## Ti5Si4 (P41212), Ga substituting for Si (site 2 of 2), 1 in 16
r2SCAN+D3(BJ)-ATM+SOC results
remark: doubtful: it includes the strain energy of another functional's geometry
ΔE_sub: 0.8 eV

## FeCo4 (P-3m1), (10-10) face, 8.5 Å slab
GGA-PBEsol results
mean density of states in a window of roughly ±0.2 eV centred on E_F: 1.016 states/eV per atom
spin polarization near the Fermi level: -63.47 %
maximum site-projected spin moment: 2.767 Bohr magnetons